| Crystal | Symmetry | Theory | Remark | Result |
|---|---|---|---|---|
| Na3ErBr6 | C2, monoclinic | r²SCAN+rVV10 shifted to the HSE06 gap | 4f levels left out | lowest photon energy with direct absorption coefficient α_dir ≥ 1 μm⁻¹ 5.95 eV; computed absorption onset relative to the band gap 0.19 eV; lowest photon energy with direct absorption coefficient α_dir ≥ 10 μm⁻¹ 6.12 eV; α at 589 nm (direct transitions only) 0.00 per μm; η_max of an ideal 0.5 μm thick solar cell (direct transitions only) 0.0 % |
| CoRhGaAl | F-43m | DFT (r2SCAN) | - | lightness (L*) 77; a* coordinate in CIELAB color space 0.00; CIELAB b* 6; C* 6 |